1. baddeleyite (zirconia), N interstitial (N_i), charge -2, spin 1/2, about C1 symmetry, nucleus: Zr with 7 O at 2.08 to 2.40 Å and 1 N at 2.12 Å, 2.12 Å from the atom with the most spin: r2SCAN on HSE06 geometries (remark: this charge is never the stable one; the isotropic part is numerically unsure by about 3 MHz; the isotropic part lacks core polarization; in a test radical the isotropic part was over 25% off the all-electron value) ⁹¹Zr isotropic hyperfine coupling constant 13.7 MHz